Calculated properties

optB88-vdW//rev-vdW-DF2 gives the CH3CH2I* → CH2CH2I* + H* step on the (0001) facet of Ru precovered with 0.6 p-cymene per nm² (1.59 nm² cell, cymene: p-cymene) (remark: the same calculation in rev-vdW-DF2 missed its lab check on clean surfaces' barriers; any barrier to entering the layer is left out; the saddle is mainly another motion than the bond's breaking; a reactant or product has no intact minimum; further bonds break past the saddle) an energy of the transition state relative to the gas-phase reactant of -1.16 eV.

rev-vdW-DF2 gives the reaction Al(CH3)2Cl* → Al(CH3)2* + Cl* on Al/Sc-terminated Al3Sc(111) precovered with 16.4 Al per nm² (1.16 nm² cell) (remark: this method missed its lab check on clean surfaces' barriers; the surface itself rearranges) an energy of the transition state relative to the gas-phase reactant of -1.07 eV.

RPBE//rev-vdW-DF2 predicts that the surface reaction HCOOH_ads → COOH_ads + H_ads on Mo(321) with 10.8 × 10¹⁴ cm⁻² of preadsorbed F (1.11 nm² surface supercell) (remark: any barrier to entering the layer is left out) has an energy of the transition state relative to the gas-phase reactant of 1.12 eV.

rev-vdW-DF2 gives the reaction Ir(EtCp)(chd)* → Ir(cyclo[CH2CHCHCHCHCH])(EtCp)* + H* on Ir(211) precovered with 7.7 NH per nm² (1.82 nm² cell, chd: 1,3-cyclohexadiene) (remark: this method missed its lab check on clean surfaces' barriers) an energy of the transition state relative to the gas-phase reactant of -1.19 eV.

optB88-vdW//rev-vdW-DF2 predicts that RhH(PF3)4* → Rh(PF3)4* + H* on Rh(111) precovered with 5.7 NH/nm² (1.57 nm² surface supercell) (remark: the same calculation in rev-vdW-DF2 missed its lab check on clean surfaces' barriers; any barrier to entering the layer is left out) has an energy of the transition state relative to the gas-phase reactant of -1.04 eV.

optB88-vdW//rev-vdW-DF2 predicts that the reaction Si3H8* → SiH3SiHSiH3* + H* on Si-terminated NbSi2(10-12) precovered with 16.3 F per nm² (1.53 nm² cell) (remark: the same calculation in rev-vdW-DF2 missed its lab check on clean surfaces' barriers; the layer has a lower arrangement that the search missed; the surface itself rearranges; counts from the reactant's rearranged layer; may include a further rebuilding of the surface) has an energy of the transition state relative to the gas-phase reactant of 0.42 eV.

r²SCAN+rVV10//rev-vdW-DF2 gives the reaction Co(Me-amd)2* → Co(CH3NC(CH3)NCH2)(Me-amd)* + H* on Co/Si-terminated CoSi(100) precovered with 10.2 H per nm² (1.56 nm² cell, Me-amd: N,N'-dimethylacetamidinate) (remark: the same calculation in rev-vdW-DF2 missed its lab check on clean surfaces' barriers; the barrier may be far too high, as the path may not begin at the reactant's lowest pose; any barrier to entering the layer is left out; the slab's lower magnetic state isn't used; may be bound too weakly, as this method favours another spin) an energy of the transition state relative to the gas-phase reactant of -1.38 eV.

RPBE//rev-vdW-DF2 predicts that the splitting of surface-bound SiH2Cl2 into adsorbed SiHCl2 and one hydrogen adatom on the silicon-terminated (110) face of Mo3Si precovered with 7.4 bromine atoms per square nanometer (1.35 nm² surface supercell) (remark: the saddle has no imaginary mode on a rigid slab; the layer rearranges into a higher form than its reference, and a lower one may exist) has an energy of the transition state relative to the gas-phase reactant of 2.37 eV.

r²SCAN+rVV10//rev-vdW-DF2 predicts that the reaction RuCl2(CO)3* → RuCl(CO)3* + Cl* on Ru/Si-terminated CsCl-type RuSi(110) with 6.2 CH3 per nm² preadsorbed (0.97 nm² surface supercell) (remark: the same calculation in rev-vdW-DF2 missed its lab check on clean surfaces' barriers; the barrier may be too high, as the path starts above the reactants' lowest state; the saddle has no imaginary mode on a rigid slab; the surface itself rearranges; the layer rearranges into a higher form than its reference, and a lower one may exist) has an energy of the transition state relative to the gas-phase reactant of -1.22 eV and an energy of the transition state less that on the clean surface, both relative to the gas of 1.88 eV.

r²SCAN+rVV10//rev-vdW-DF2 predicts that *Si3H8 decomposition to *SiH3SiH2 + *SiH3 over the Si-terminated (10-12) facet of TaSi2 already covered by 7.9 Br adatoms per nm² (1.53 nm² surface supercell) (remark: the same calculation in rev-vdW-DF2 missed its lab check on clean surfaces' barriers; the layer has a lower arrangement that the search missed; the surface itself rearranges; the layer rearranges into a higher form than its reference, and a lower one may exist; may include a further rebuilding of the surface; only an estimate, as no saddle converged) has an energy of the transition state relative to the gas-phase reactant of 2.40 eV.

optB88-vdW//rev-vdW-DF2 predicts that the reaction Ti(N(CH3)2)2Cl2* → Ti(N(CH3)2)2Cl* + Cl* on Si-terminated C54-TiSi2(111) precovered with 17.6 Ti per nm² (1.36 nm² surface supercell) (remark: the same calculation in rev-vdW-DF2 missed its lab check on clean surfaces' barriers; the program warned about an electronic state) has an energy of the transition state relative to the gas-phase reactant of -4.48 eV and an energy of the transition state less that on the clean surface, both relative to the gas of -3.54 eV.

rev-vdW-DF2 gives WOF4* → WOF3* + F* on Si-terminated tetragonal WSi2(112) with 14.5 preadsorbed Si atoms/nm² (1.24 nm² surface supercell) (remark: this method missed its lab check on clean surfaces' barriers; the search may have missed a lower arrangement of the layer) an energy of the transition state relative to the gas-phase reactant of -0.33 eV.

r²SCAN+rVV10//rev-vdW-DF2 gives the surface reaction Si3H8* → SiH3SiH2SiH2* + H* over NiSi(111) (Ni/Si termination) at a Me-amd coverage of 1.9 per nm² (1.54 nm² cell, Me-amd: N,N'-dimethylacetamidinate) (remark: the same calculation in rev-vdW-DF2 missed its lab check on clean surfaces' barriers; the layer rearranges into a higher form than its reference, and a lower one may exist; the search may have missed a lower arrangement of the layer; the saddle is mainly another motion than the bond's breaking; a reactant or product has no intact minimum) an energy of the transition state relative to the gas-phase reactant of -0.07 eV.

RPBE//rev-vdW-DF2 predicts that surface decomposition of Si3H8* to SiH3SiHSiH3* + H* on the Si termination of Mo5Si3(110) (remark: it probably has a faster way to split; a reactant or product has no intact minimum) has an energy of the transition state relative to the gas-phase reactant of 0.37 eV.

optB88-vdW//rev-vdW-DF2 gives Co(CO)3(NO)* → Co(CO)3* + NO* on CH3-precovered (4.4 nm⁻²) Al/Co-terminated CoAl(110) (0.91 nm² surface supercell) (remark: the same calculation in rev-vdW-DF2 missed its lab check on clean surfaces' barriers; the barrier may be too high, as the path starts above the reactants' lowest state; the saddle has no imaginary mode on a rigid slab; the layer rearranges into a higher form than its reference, and a lower one may exist) an energy of the transition state relative to the gas-phase reactant of -1.90 eV.

rev-vdW-DF2 gives the reaction Mo((CH3)3CN)2(N(CH3)2)2* → Mo((CH3)3CN)2(N(CH3)2)* + N(CH3)2* on Si-terminated tetragonal MoSi2(112) precovered with 4.8 Cl per nm² (1.65 nm² surface supercell) (remark: this method missed its lab check on clean surfaces' barriers; the surface itself rearranges; the layer rearranges into a higher form than its reference, and a lower one may exist; any barrier to entering the layer is left out) an energy of the transition state relative to the gas-phase reactant of -0.49 eV.

optB88-vdW//rev-vdW-DF2 predicts that Si2Cl6* dissociation to SiCl2SiCl3* + Cl* on the (111) face of Si-terminated NiSi2 carrying 5.2 CH2CHCH2 per nm² (1.15 nm² surface supercell) (remark: the same calculation in rev-vdW-DF2 missed its lab check on clean surfaces' barriers; the layer has a lower arrangement that the search missed; the surface itself rearranges; the search may have missed a lower arrangement of the layer; the barrier may be too low, as DFT didn't follow the whole path) has an energy of the transition state relative to the gas-phase reactant of 1.26 eV.

rev-vdW-DF2 gives the reaction RuCl2(CO)3* → RuCl(CO)3* + Cl* on Al-terminated RuAl(100) precovered with 14.9 Al per nm² (1.07 nm² cell) (remark: this method missed its lab check on clean surfaces' barriers; the layer is metastable; a lower path, on which other bonds change too, may exist) an energy of the transition state relative to the gas-phase reactant of -3.70 eV.